First-principles data

r²SCAN run on O12W3Y2 [R-3c] finished: volume = 22 Å³ per atom
r²SCAN run on PtAu4 [I4/mmm] finished: root-mean-square band velocity at E_F = 9.86 10⁵ m/s, a-axis plasma frequency = 7.07 eV, intraband plasma frequency for b-axis polarisation = 7.07 eV, plasma energy along the c direction = 7.40 eV
r2SCAN, with independent particles run on PtS-type OPt finished: optical constant k of the film at 248 nm = 1.61, film n at 248 nm = 1.38
r²SCAN run on AsIrK [P4/nmm] finished: total magnetic moment per atom = 0.0 μB per atom
r²SCAN run on C17H50Br [P1], wavelength: 633, thickness: 10 finished: red–green coordinate a* = 20, yellowness (b*) = 45, chroma = 49, solar absorptance α_s (flat surface) = 76 %, T_vis (daylight, 10 nm thick film) = 99 %, spectral bandwidth of optical hyperbolicity = 1.86 eV
HSE run on AsKO7P2 [C2] finished: calculated minimum direct band gap = 6.33 eV, calculated band gap in the presence of spin-orbit coupling = 6.23 eV
HSE run on Cu3Ag3Sn4Si6P12 [R3m] finished: calculated bandgap energy = 0.5 eV
r2SCAN+DMFT at 600 K with no U on the anions run on TiTaO4 [Cmmm], double counting: following, bands: r2scan, kelvin: 600, wavelength: 5000 finished: PM-phase bandgap E_g in the DMFT calculation of optical spectra = 0.0 eV, reflectance at a wavelength of 5000 nm from dynamical mean-field theory = 92 %, α(5000 nm) from DMFT = 28.5 per μm, ratio of DMFT to DFT optical spectral weight up to 0.5 eV = 72 %, solar-weighted absorptance of a smooth, flat surface from dynamical mean-field theory = 73 %, light transmittance τ_v (metal film, thickness 10 nm, DMFT) = 90 %